r2SCAN+rVV10 gives Ca4BiS2 (Cmcm) an E(VB) − E(VB−1) in the spin channel of the valence-band maximum of 0.06 eV.
r2SCAN+U predicts that monoclinic K3Fe2(PO4)3 (C2/c) has an E(VB) − E(VB−1) in the spin channel of the valence-band maximum of 0.00 eV.
r2SCAN gives zincblende manganese selenide an E(VB) − E(VB−1) in the spin channel of the valence-band maximum of 0.00 eV.
r2SCAN+U predicts that monoclinic K2Ni2TeO6 (C2/m) has an E(VB) − E(VB−1) in the spin channel of the valence-band maximum of 0.00 eV.
r2SCAN predicts that triclinic Ba2Cu2GaF12 (P-1) has an E(VB) − E(VB−1) in the spin channel of the valence-band maximum of 1.16 eV.
r2SCAN predicts that URuS3 (Pnma) has an E(VB) − E(VB−1) in the spin channel of the valence-band maximum of 0.05 eV.
r2SCAN+U predicts that orthorhombic CsSrFeF6 (Imma) has an E(VB) − E(VB−1) in the spin channel of the valence-band maximum of 0.72 eV.
r2SCAN+U predicts that orthorhombic CsNaFeO3 (Cmcm) has an E(VB) − E(VB−1) in the spin channel of the valence-band maximum of 0.00 eV.